Calculated properties

HSE06 on r²SCAN+rVV10 geometries gives a slab model of the monoclinic Hf0.5Zr0.5O2 (110) surface (P21/c, free-standing, 8 cation layers) (alternate-plane Hf/Zr ordering, ε_biaxial = -1.5%, bare surfaces) (remark: not checked against measurements; the k-mesh can miss a band edge) an electron affinity (from the bulk band edge, face with the higher vacuum level) of 1.34 eV and an electron affinity (from the bulk band edge, face with the lower vacuum level) of 1.31 eV.
PBEsol + defect scattering theory gives W on the Al site in ScAl3 [Pm-3m, #221] (remark: not checked against measurements) a residual resistivity in the dilute limit of 27.2 μΩ cm per at.%.
r²SCAN ΔSCF on r²SCAN+rVV10 geometries gives a C atom (in C5H8O2; bonded to H and 2 C) of reacted acetylacetone (enol) (inserted into a surface Si-Si bond) on Si(100)-(2×1) with every dimer capped by one OH and one H, the OH groups aligned on one side of the row (adsorbed at an areal density of 0.85/nm²) (remark: other products may be lower) a core-level C 1s binding energy (from the vacuum level of the adsorbate-free surface, calibrated to one measured line) of 288.60 eV.
r²SCAN gives an O atom (neighbours Ga at 1.89 Å (which has 5 O), Zn at 2.11 Å (5 O), In at 2.14 Å (5 O), In at 2.29 Å (5 O); 2.58 Å from the defect) at an O vacancy holding one H (charge +1; as H on metal; the missing O was bonded to 3 In and 1 Zn; nearest metals Zn at 1.8 Å, In at 2.2 Å, In at 2.3 Å, In at 2.5 Å and Zn at 3.0 Å) in am-InGaZnO4 (remark: not checked against measurements; a learned potential made the glass; without the cell's charged background, about 0.2 eV higher per unit of positive charge; with the core hole its sign may differ) an initial-state O 1s binding-energy shift (relative to its element's mean in the defect-free film) of 0.41 eV and an initial-state O 1s binding-energy shift (relative to the same atom without the defect) of 0.48 eV.